Formula; Case; Functional; Remark; Result
CHF₂* → CF₂* + H* on Rh(100); -; harmonic transition-state theory on r²SCAN+rVV10//rev-vdW-DF2; the same calculation in rev-vdW-DF2 missed its lab check on barriers; "log10(k_f/s⁻¹) at 200 °C 11.6; log10(k_f/s⁻¹) at 300 °C 11.7; log10(k_f/s⁻¹) at 400 °C 11.8; log10 of the reverse reaction rate per site in s⁻¹ at unit coverages and 300 °C 5.2"
CuCl(110) surface; reaction Cu* + Cl* + TMEDA(g) → Cu vacancy + CuCl(TMEDA)(g) (TMEDA = tetramethylethylenediamine) at a top Cu atom (originally bonded to 3 Cl), A = 1.60 nm² per surface cell; HSE06-D3(BJ)//r²SCAN+rVV10; "not checked against measurements; the whole slab distorted, so it may not be the real surface"; overall reaction energy per removed atom 0.88 eV
a-GaZnO (Ga:Zn = 2:1); "O atom (bonded to 3 Ga; 2.64 Å from the defect) (the lower in coupling of 2 such) at an O vacancy holding one H (charge +1; as H on metal; the missing O was bonded to 2 Ga and 1 Zn; nearest metals Zn at 1.7 Å, Ga at 1.8 Å, Ga at 3.1 Å, Ga at 3.3 Å and Ga at 3.3 Å)"; HSE06 on r²SCAN geometries; "such values missed their lab check; a learned potential made the glass"; electric quadrupole coupling constant C_Q of the O-17 nucleus 4.74 MHz
monoclinic HfO₂(001) after amination, with bridge-bonded NH₂ at 3.8 nm⁻² and bridge-bonded OH at 3.8 nm⁻²; "O atom (in CHO2; bonded to C, and to Hf of the surface) of reacted HCOOH (split into CHO2 (on Hf) and H (on N)), adsorbed at a surface density of 0.95 × 10¹⁴ per cm²"; r²SCAN ΔSCF on r²SCAN+rVV10 geometries; "its lab check passed, but had no case like this; the surface is metastable, as it has a lower form; other products may be lower"; "O 1s core-level binding energy (CLBE, from the surface's pre-adsorption vacuum level, aligned to one measured peak) 537.10 eV; O 1s binding energy shift relative to the substrate peak 2.39 eV; initial-state term of ΔE_B(O 1s) relative to the substrate line 1.26 eV; final-state component of the O 1s CLS (referenced to the substrate line) 1.13 eV"
dissociation of adsorbed AlCl₃ into AlCl₂* and Cl* on Al-terminated RuAl(100) bearing 2.5 acetylacetonate per nm²; 1.61 nm² cell, acac: acetylacetonate; RPBE//rev-vdW-DF2; "the saddle has no imaginary mode on a rigid slab; any barrier to entering the layer is left out"; transition-state energy relative to the gas-phase reactant -0.37 eV
hydroxylated α-Al₂O₃(0001) surface with 15.3 bridging OH groups per nm²; "C atom (in a molecule with no bond to the surface; bonded to 3 H and O; one of 3 alike) of intact adsorbed SiPh(OMe)3, adsorbed at a surface density of 0.73 × 10¹⁴ per cm²"; HSE06 ΔSCF on r²SCAN+rVV10 geometries; its lab check passed, but had no case like this; C 1s core-level binding energy (CLBE, from the surface's pre-adsorption vacuum level, aligned to one measured peak) 291.56 eV
aqueous conversion of [Ba(HO2)(H2O)8]⁺ (capped square antiprismatic, singlet, ligand bound by 1 OH, protonated at coordinated O) to [Ba(H2O2)(OH)(H2O)7]⁺ (capped square antiprismatic, singlet, ligand bound by 1 OH, protonated at O and coordinated O); "balanced by liquid water; ligand, in any protonation state: peroxide"; LC-ωPBE-D3(BJ)/SMD//B3LYP-D4 with no outer waters; not checked against measurements; standard ΔG at 25 °C 0.0 kJ mol⁻¹
initially clean W(100) after adsorption of 5.0 F atoms per nm²; reaction F(g) → F(surface), A = 0.80 nm² per surface cell; rev-vdW-DF2//r²SCAN+rVV10; "r2SCAN+rVV10 missed its lab check; r2SCAN+rVV10's magnetism here may be an artefact"; average reaction energy from zero to this coverage -5.68 eV
gas-phase abstraction Ir(Me-amd)(CO)₂ + Cl → Ir(CH₃NC(CH₂)NCH₃)(CO)₂ + HCl; Me-amd: N,N'-dimethylacetamidinate; transition-state theory with Eckart tunneling on ωB97M-V//ωB97X-D3(BJ); "not checked against measurements; overstated, as the saddle lies below the reactants; the pair may be trapped as a complex"; "log10 of the per-collision reaction probability at 100 °C in the high-pressure limit -1.0; log10 of the per-collision reaction probability at 200 °C in the high-pressure limit -1.5; log10 of the per-collision reaction probability at 300 °C in the high-pressure limit -1.7; log10 of the per-collision reaction probability at 400 °C in the high-pressure limit -1.9"
a Ge dangling bond (backed by two Si and one Ge) near the interface of SiO2 on relaxed Si0.75Ge0.25(001); 0.9 Å into the Si0.75Ge0.25 from interface 1, total charge 0, reaction: Ge• + HCl → Ge-Cl + H; HSE; "one path at one site in one model; the released atom ends up bonded, not free; an end point may not be fully relaxed; the path dips below its start; not checked against measurements"; initial-state energy, E_IS, with the lone neutral dangling bond and HCl in the gas phase as the energy zero 1.05 eV
SiH3SiH2SiH2 adsorbed on Ru/Si-terminated CsCl-type RuSi(110) precovered with 6.2 CO per nm²; lateral cell area: 0.97 nm²; optB88-vdW//rev-vdW-DF2; the same calculation in rev-vdW-DF2 missed its lab check on clean surfaces; reaction energy of formation from gaseous SiH₄ and gaseous H₂ -1.13 eV
the third transition state in the aqueous cleavage of the Si-Si bond of SiF3-SiF3 (a cluster model of silicon) by HF; "3 further explicit waters, etchant at 1 mol/L, associative path; at this point: Si-O forms and H transfer"; ωB97M-V/SMD//B3LYP-D4; -; "intrinsic atomic orbital partial charge on the central silicon atom 2.17 e; intrinsic atomic orbital (IAO) charge of the departing silicon 1.26 e; WBI(Si–O, forming) 0.09"